CrOCl (Pmmn), sheet, 1 layer by LDA+U → EA 5.29 eV
SrZrTe₆ (Amm2, orthorhombic) by GGA-PBE (remark: doubtful: it includes the strain energy of another functional's geometry) → E_f -0.68 eV/atom
LaTaO4 (P2/c) by GGA-PBE → mean bond length at the La site for 8-fold coordination 2.528 Å
AlSb (F-43m), (110) surface, 13.1 Å film by GGA-PBE → EA 4.12 eV; vs measured: electron affinity 3.6 eV (single crystal, (110) face, 300 K)